DFT-HSE06 gives the (100) surface of K2LiScCl6 [I4/m] (3.4 Å film) a mean distance to the nearest neighbour of 2.460 Å, a distance between the film's outermost nuclei of 2.318 Å and a shortest distance between two atoms of 2.232 Å.

DFT-PBEsol predicts that a (100) film of V6Mo (about 9 Å thick ({332} on the underlying cubic axes), with Ti for the outermost V) has a mean distance to the nearest neighbour of 2.498 Å, a height between the outermost atoms of 8.113 Å and a distance from a replaced site to the nearest atom of the rest of the film of 2.554 Å.

DFT-PBEsol gives a film with its surfaces parallel to the (001) planes of PaCl4 (about 8 Å thick, with F for the outermost Cl) a mean distance to the nearest neighbour of 2.496 Å, a height between the outermost atoms of 6.183 Å and a distance from a replaced site to the nearest atom of the rest of the film of 2.285 Å.

DFT-r2SCAN predicts that the (110) surface plane of ScAgZnAl [F-43m] (6.8 Å film) has a mean distance to the nearest neighbour of 2.748 Å, a distance between the film's outermost nuclei of 5.075 Å and a shortest distance between two atoms of 2.712 Å.